First-principles data

Crystal  Case  Functional  Remark  Result
AlGaSb2(001) with a ZrIr3 overlayer  -  r²SCAN with HSE06 band edges  this method failed its lab check  electron barrier 0.41 eV; hole barrier 0.44 eV
AlN(000-1) with a NiSb2 overlayer  -  r²SCAN with HSE06 band edges  this method failed its lab check  electron barrier 3.15 eV; hole barrier 2.46 eV
I-42m Cu2CdGeSe4(001) on I41/amd BaCu2O2(001)  -  r²SCAN+rVV10 with HSE06 band edges  -  valence offset (film less substrate) 0.34 eV; conduction offset (film less substrate) -1.42 eV
Ruddlesden-Popper Ba2ZrS4(110)/cubic La2Hf2O7(110) heterojunction  -  r²SCAN+rVV10 with HSE06 band edges  -  valence offset (film less substrate) 1.75 eV; conduction offset (film less substrate) -2.79 eV
tetragonal SrAu2O4(100)/hexagonal GaN(10-10) heterojunction  -  r²SCAN+rVV10 with HSE06 band edges  -  valence offset (film less substrate) -0.25 eV; conduction offset (film less substrate) -0.32 eV
a-Zr0.8Y0.2O1.9 on top of Ge  -  dielectric-dependent PBE0  a learned potential made the glass; this method failed its lab check  calculated insulator gap 5.593 eV
amorphous SiO2 on Si3Ge  -  dielectric-dependent PBE0  a learned potential made the glass; this method failed its lab check  calculated insulator gap 9.830 eV
cubic Y2O3(110) on a fcc Pt(110) substrate  -  r²SCAN+rVV10  an idealized interface; this method failed its lab check  inverse interface capacitance with relaxed ions 0.3 m²/F; added equivalent oxide thickness with relaxed ions 0.1 Å
Pmn21 Cu2CdGeS4(110) on I-42d AgAlSe2(103)  -  r²SCAN+rVV10  -  work of separation 0.38 J/m²; shortest distance across 2.36 Å; interface dipole -0.59 eV
Al0.25Ga0.75As/Al0.8125Ga0.1875As on GaAs(001)  -  HSE06+SOC  -  electron barrier from the first layer into the second 0.014 eV; hole barrier from the first layer into the second 0.330 eV; calculated first layer's gap 1.623 eV; calculated second layer's gap 1.967 eV
GaP(001) with a NiAl overlayer  -  r²SCAN  -  interface energy 1.29 J/m²
I4/mcm TlSe(211) on R-3m CuRhO2(01-12)  -  r²SCAN+rVV10  -  work of separation 1.40 J/m²; shortest distance across 2.39 Å; interface dipole -0.47 eV
type-A NiSi2(111)/Si(111) interface with Ga substituted for Si  areal density 1.95 × 10¹⁴ cm⁻²  r²SCAN  an idealized interface; this method failed its lab check  energy relative to the main interface site (in place of Si, in the interior of Si) 0.63 eV; energy relative to the main interface site (in place of Si, in the sixth atomic layer of Si) 0.61 eV; energy relative to the main interface site (in place of Si, in the third atomic layer of Si) 0.55 eV; energy relative to the main interface site (in place of Si, in the second atomic layer of Si) 0.52 eV; energy relative to the main interface site (in place of Si, in the first atomic layer of Si) 0.45 eV; energy relative to the main interface site (in place of Si, in the first atomic layer of NiSi2) 0.05 eV
cubic RuS2(100)/tetragonal SrMoO4(001) heterojunction  -  r²SCAN+rVV10 with HSE06 band edges  -  valence offset (film less substrate) 2.95 eV; conduction offset (film less substrate) -0.49 eV
interfacial Te occupying the As site at the Pd(001)/GaAs(001) contact  areal density 1.56 × 10¹⁴ cm⁻²  r²SCAN  a lone dopant may differ; an idealized interface; this method failed its lab check on Si and Ge  energy relative to the main interface site (in place of As, in the interior of GaAs) 1.14 eV; energy relative to the main interface site (in place of As, in the eighth atomic layer of GaAs) 0.87 eV; energy relative to the main interface site (in place of As, in the fourth atomic layer of GaAs) 0.36 eV; energy relative to the main interface site (in place of As, in the second atomic layer of GaAs) 0.00 eV
β-Al0.5In0.5GaO3/β-Al1.25In0.5Ga0.25O3 on β-Al0.5In0.5GaO3(001)  -  a dielectric-dependent hybrid+SOC  this method failed a lab check: barrier for holes  hole barrier from the first layer into the second 0.385 eV